| Compound | Space group | Method | Average bond length from Zr to its 14 closest atoms [Å] |
|---|---|---|---|
| orthorhombic Au4Hf3In2Zr | Amm2, no. 38 | r²SCAN | 3.186 |
| orthorhombic MoTiZn2Zr2 | Cmmm, no. 65 | r²SCAN | 3.047 |